With harmonic transition-state theory on rev-vdW-DF2, we obtain for the reaction cyclo[CCH2CH2CHCHCH2CH2CH]* + O* → cyclo[CCCH2CH2CHCHCH2CH2]* + OH* on Ir(100) (remark: this method missed its lab check on barriers) a log10 of the forward rate constant in s⁻¹ (200 °C, per site at unit coverages) of 10.1, a log10 of the forward rate constant in s⁻¹ (300 °C, per site at unit coverages) of 10.7, a log10 of the forward rate constant in s⁻¹ (400 °C, per site at unit coverages) of 11.0 and a log10 of the backward rate constant in s⁻¹ (300 °C, per site at unit coverages) of 3.7.

With harmonic transition-state theory on r2SCAN+rVV10//rev-vdW-DF2, we obtain for tmm ligand loss from adsorbed Ru(tmm)(CO)₃, giving Ru(CO)₃* + tmm* on Ru(101̄5) precovered with 11.8 H per nm² (1.69 nm² cell, tmm: trimethylenemethane) (remark: the same calculation in rev-vdW-DF2 missed its lab check on clean surfaces' barriers; a ligand is bound by another atom than usual; may be too fast, as any rise to the separated fragments isn't counted) a log10 of the forward rate constant in s⁻¹ (200 °C) of 4.8, a log10 of the forward rate constant in s⁻¹ (300 °C) of 6.4 and a log10 of the forward rate constant in s⁻¹ (400 °C) of 7.5.

With harmonic transition-state theory on r2SCAN+rVV10//rev-vdW-DF2, we obtain for the reaction Mo((CH3)3CN)2(N(CH3)2)2* → Mo((CH3)3CN)2(CH3NCH2)(N(CH3)2)* + H* on Mo(321) precovered with 5.4 CO per nm² (1.67 nm² cell) (remark: the same calculation in rev-vdW-DF2 missed its lab check on clean surfaces' barriers; the barrier may be far too high, as the path may not begin at the reactant's lowest pose; may be too fast, as any rise to the separated fragments isn't counted) a log10 of the forward rate constant in s⁻¹ (200 °C) of 2.0, a log10 of the forward rate constant in s⁻¹ (300 °C) of 3.7, a log10 of the forward rate constant in s⁻¹ (400 °C) of 5.0 and a log10 of the reaction probability per collision from the gas (300 °C, if the layer doesn't block it) of 0.0.

Calculations on dissociation of adsorbed Rh(CF₃C(O)CC(CF₃)O)(CO)₂ into adsorbed Rh(CO)₂ and adsorbed CF₃C(O)CC(CF₃)O on Rh(211) with harmonic transition-state theory on optB88-vdW//rev-vdW-DF2 (remark: the same calculation in rev-vdW-DF2 missed its lab check on barriers; the barrier may be too low, as DFT didn't follow the whole path) yield a log10 of the forward rate constant in s⁻¹ (200 °C) of 4.7, a log10 of the forward rate constant in s⁻¹ (300 °C) of 6.1, a log10 of the forward rate constant in s⁻¹ (400 °C) of 7.2 and a log10 of the backward rate constant in s⁻¹ (300 °C, per site at unit coverages) of 8.1.

Calculations on the reaction Al(CH3)3* → Al(CH3)2* + CH3* on Al/Ni-terminated NiAl(110) precovered with 3.0 Me-amd per nm² (1.64 nm² cell, Me-amd: N,N'-dimethylacetamidinate) with harmonic transition-state theory on r2SCAN+rVV10//rev-vdW-DF2 (remark: the same calculation in rev-vdW-DF2 missed its lab check on clean surfaces' barriers; the saddle has no imaginary mode on a rigid slab) yield a log10 of the forward rate constant in s⁻¹ (200 °C) of 0.5, a log10 of the forward rate constant in s⁻¹ (300 °C) of 1.9, a log10 of the forward rate constant in s⁻¹ (400 °C) of 2.9, a log10 of the backward rate constant in s⁻¹ (300 °C, per site at unit coverages) of 1.6 and a log10 of the reaction probability per collision from the gas (300 °C, if the layer doesn't block it) of -10.5.